DFT results

Au2Cu8Si [C2/m, monoclinic], (100) facet, film thickness 19.0 Å by SevenNet-l3i5 (machine-learned potential) → surface energy 1.29 J/m2
CuPt2 [I4/mmm, tetragonal], (001) facet, film thickness 22.3 Å by LDA+SOC → surface energy 2.44 J/m2
Ag2S2SnTe [Cmc2_1, orthorhombic], (100) facet, film thickness 12.3 Å by SevenNet-0 (machine-learned potential) → surface energy 0.12 J/m2
PdTa [P4/nmm, tetragonal], (110) facet, film thickness 11.6 Å by LDA (remark: doubtful: it includes the strain energy of another functional's geometry) → surface energy 2.43 J/m2